| compound | space group | case | theory | Ag vacancy migration barrier along the lowest-energy path (HSE06) [eV] |
|---|---|---|---|---|
| monoclinic AgBiS₂ (silver bismuth disulfide) | C2/c | ion: Ag, by: vacancy, directions: 1 | a search for hops corrected in HSE06 (with a learned potential, which alone relaxed some or all structures) | 0.31 |